{"formula": "ordered In0.75Al0.25N", "sg": "Pmm2", "case": "neutral V_Al defect, 32-atom simulation cell, with respect to the elemental phases", "xc": "DFT-r2SCAN", "formation enthalpy [eV]": 9.07}
{"formula": "BaBi2O4", "sg": "R-3m", "case": "2D sheet, thickness of 2 layers", "xc": "SevenNet-0+D3(BJ) (machine-learned potential)", "cleaving energy [J/m²]": 0.39}
{"formula": "LuO2", "sg": "C2/m", "case": "Ti_Lu defect, substitution level 1/8", "xc": "optB88-vdW", "remark": "doubtful: it includes the strain energy of another functional's geometry", "substitution energy E_sub [eV]": 1.92}
{"formula": "ordered Ba0.5Sr0.25Ca0.25", "sg": "P4mm", "case": "(110) slab, t_film = 6.8 Å", "xc": "HISS+SOC", "remark": "doubtful", "density of states within about 0.2 eV of the Fermi energy [states/eV per atom]": 1.352}
{"formula": "HfIr2In", "sg": "I4/mmm", "xc": "optB88-vdW", "remark": "doubtful: it includes the strain energy of another functional's geometry", "heat of formation [eV per atom]": -0.63}
{"formula": "BaIrRhP2", "sg": "I-4m2", "xc": "DFT-HSE06", "density of states within about 0.4 eV of the Fermi energy [states/eV per atom]": 0.390}
{"formula": "NbW8", "sg": "I4/mmm", "case": "(100) slab, t_film = 14.3 Å", "xc": "HSE12", "density of states within about 0.2 eV of the Fermi energy [states/eV per atom]": 0.450}
{"formula": "chalcopyrite CuAlTe2", "case": "Mo_Al defect, substitution level 1/8", "experimental value": "undoped CuAlTe2 (chalcopyrite, I-42d): band gap = 2.06 eV (300 K)", "xc": "DFT-HSE06", "calculated maximum gap around the Fermi energy [eV]": 1.188, "calculated HOMO-LUMO energy gap ΔE_HL [eV]": 1.188, "cell spin magnetic moment [Bohr magnetons]": 1, "largest local spin magnetic moment μ_spin [Bohr magnetons]": 0.878}